Calculated properties

Crystal	Space group	System	Functional	CBM depth below vacuum [eV]	experimental value
HfO2	P42/nmc	(100) surface, 7.1 Å film	vdW-DF-cx	2.03	HfO2 (phase not stated): electron affinity = 2.7 eV